Calculated properties

β-Ga2O3, pair made of a Ca dopant on a Ga site and a Si dopant on a Ga site, charge 0, on the Ga site with 6 O at 1.94 to 2.07 Å and the Ga site with 4 O at 1.84 to 1.87 Å, atom: Si with 4 O at 1.61 to 1.66 Å, part of the defect by HSE06 ΔSCF on r2SCAN geometries (remark: such values missed their lab check; the frozen core may make Si's shifts 10 to 20% too large) → Si 2p core-level binding energy shift relative to substitutional Si on the Ga site in charge state +1 -0.43 eV